Computed values

* initially bare NiAl(110), after adsorbing 8.7 F per nm², 0.92 nm² cell: r2SCAN+rVV10 (remark: a rebuilt layer, which a real surface needn't reach; from a provisional projection) mean ICOHP of the intact back bonds to Ni before the modification (lifted surface Al bonded to 2 F of the added atoms) -1.42 eV, mean ICOHP of the intact back bonds to Ni after the modification (lifted surface Al bonded to 2 F of the added atoms) -2.43 eV
* initially bare Ni(110), after adsorbing 2.9 H per nm², 0.68 nm² cell: r2SCAN+rVV10 (remark: from a provisional projection; its electronic state is in doubt) mean ICOHP of the intact back bonds to Ni before the modification (surface Ni bonded to 1 H of the added atoms) -1.10 eV, mean ICOHP of the intact back bonds to Ni after the modification (surface Ni bonded to 1 H of the added atoms) -1.01 eV